Simulation summary

crystal; symmetry; system; method; remark; result
monoclinic Zn4STe3; Cm; -; r2SCAN+D4; -; "orientationally averaged electronic relative permittivity εr,∞ 7.360; long-wavelength index of refraction (isotropic average) 2.713"
MgHf3N; Cmcm; (110) surface, 12.5 Å film; DFT (r2SCAN); -; "mean nearest-neighbor separation 2.334 Å; separation of the film's two opposite outermost atomic planes 11.46 Å; closest atom–atom distance 2.008 Å"
(100) monoclinic Sn5Se5S surface; C2/m; 18.3 Å slab; HSE12s; -; work function φ 5.28 eV
trigonal Ti4CP2N; P-3m1; Sb_{P} defect, 1 of 8 replaced; DFT (r2SCAN); -; "a-axis length 3.181 Å; unit cell dimension c 11.55 Å; doped-site bond distance d_avg, averaged over the 6 nearest neighbours 2.654 Å; relative variation of the volume per atom 2.250 %"
tetragonal La5Ag4Sn; P4/mmm; -; DFT (PBEsol); -; atomic volume 26.9 Å³/atom
SC16 GaAs; Pa-3; Ir substituting for Ga, 1 in 16; DFT (r2SCAN); -; substitutional energy 1.60 eV
W2RuSe4; P-1; (100) surface, 13.1 Å film; DFT (r2SCAN); -; specific surface energy 0.33 J/m2
(010) monoclinic Sc2Pt2Ga3Al surface; Cm; 4.2 Å slab; hybrid DFT (HSE06); -; theoretical bandgap energy 0.00 eV
tetragonal MgNi2AuN; P4/mmm; Co_{Mg} defect, 1 of 6 replaced; DFT (r2SCAN); -; "a-axis length 3.812 Å; unit cell dimension c 4.079 Å; doped-site bond distance d_avg, averaged over the 2 nearest neighbours 1.880 Å; relative variation of the volume per atom -1.306 %"
rhombohedral Na2LiMoO3F3; R3; -; DFT-LDA; doubtful: the cell and its end members may not have kept one structure; excess enthalpy over a mechanical mixture of R3 Na3MoO3F3 and R3 Li3MoO3F3 8.773 meV/atom
(110) tetragonal Nb5Ru3 surface; P4/mmm; 6.7 Å slab; DFT (r2SCAN); -; work function φ 4.33 eV
Mg3HfZr12; P4/mmm; Cu substituting for Mg (site 1 of 2), 1 in 6; DFT (r2SCAN); -; substitutional energy 0.30 eV
monoclinic Sr2SiF8; C2/m; -; DFT (PBEsol); -; theoretical bandgap energy 6.76 eV
monoclinic Li2SnGeS4; Cm; Si_{Ge} defect, 1 of 4 replaced; DFT-LDA; doubtful: it includes the strain energy of another functional's geometry; substitutional energy -1.03 eV
monoclinic FePd2Ni5; C2/m; -; DFT (r2SCAN); -; atomic volume 12.1 Å³/atom
cubic WRh3; Pm-3m; -; DFT (PBEsol); -; enthalpy of formation -0.25 eV per atom
monoclinic Sc6Sb2As3Te; C2/m; neutral V_{Sb} defect, 36-atom supercell, referenced to the pure elements; vdW-DF2; doubtful: it includes the strain energy of another functional's geometry; ΔEf 2.25 eV
hexagonal CrNi5; P-62m; -; DFT (PBEsol); -; "transverse wave speed cT in a polycrystalline solid 3.113 km s⁻¹; θD from elastic constants 476.4 K"
orthorhombic Ba2LiCuAs2; Amm2; -; hybrid DFT (HSE06); -; atomic volume 30.5 Å³/atom
hexagonal LaNi6Ge4; P-6m2; As_{Ge} defect (9-fold site), 1 of 12 replaced; DFT (r2SCAN); -; near-Fermi-level density of states (DOS, window half-width ≈ 0.4 eV) 0.577 states/eV per atom
(101) tetragonal Ti3Fe2Al surface; P4/mmm; 8.3 Å slab; PBEsol+DMFT; -; "maximum PM-phase persistent d-shell moment 0.367 Bohr magnetons; instantaneous d-shell moment (maximum over sites) 1.790 Bohr magnetons; quasiparticle mass enhancement 1.303"
BaAl2S4; I422; (100) surface, 15.3 Å film; hybrid DFT (HSE06); -; valence band maximum below the vacuum level 6.90 eV
tetragonal Y2Ir4GaGe3; P-4m2; -; r2SCAN+SOC; -; near-Fermi-level density of states (DOS, window half-width ≈ 0.4 eV) 0.474 states/eV per atom
(11-20) rhombohedral SrMgAuAg surface; R3m; 7.0 Å slab; r2SCAN+SOC; -; work function φ 3.43 eV